Calculated properties

BaSnGePN5 (P212121) was studied in HSE06, where its calculated least direct gap equals 3.02 eV.
Ir2WO6 (P-31m) was studied in r2SCAN+U, where its shear modulus equals 107 GPa and its Young's modulus equals 286 GPa.
NaAl4W3Re4O27 (Pmc21) was studied in r2SCAN, where its volume equals 13 Å³/atom.
ScSbS3 (Pnma) was studied in r2SCAN+D4, where its formation energy equals -1.3 eV/atom.
Y6MgNi2 (Immm) was studied in r2SCAN, where its formation energy equals -0.2 eV/atom.
TiTa2O4N2 (P42/mnm) was studied in r2SCAN, where its volume equals 11 Å³/atom.
Within HSE06, BaO (P63/mmc) is found to have a volume of 25 Å³/atom.
BaCaMgCd6P6 (P312) was studied in r2SCAN, over all directions, where its mean electron effective mass equals 0.18 m_e.